Simulation summary

Q: What does DFT (r2SCAN) give for O substituting for N (O_N) (next to 3 In, 1 Sc and 2 Y) in YScInN3 [P2/m] (1-in-12 replacement)?
A: The lattice constant a is 5.769 Å, the lattice constant b is 3.327 Å, the lattice constant c is 8.057 Å, the mean distance from the doped site to its 6 nearest neighbours is 2.386 Å and the change in volume per atom is -0.195 %.